When Na2LiF3 [P-3m1] (+1% biaxial strain in the (0001) plane) is calculated with GW (G₀W₀@PBE), the calculated smallest direct gap is 10.72 eV. When LaTa₃O₉ [C2/m] (under uniaxial strain of +1% in the [010] direction) is calculated with SevenNet-0 (machine-learned potential), the strain energy per atom is 0.842 meV/atom and the σ (uniaxial, tension positive) is 1.882 GPa. We ran MACE-MPA-0 (machine-learned potential) on Cd₂HgTe₃ [C222] and found that its enthalpy of formation is -0.4 eV per atom. When ordered Ga₀.₅Al₀.₅N [R3m] (+2% (112̄0) biaxial strain) is calculated with GGA-PBEsol (remark: without LO-TO splitting), the highest optical phonon frequency at Γ is 671 1/cm.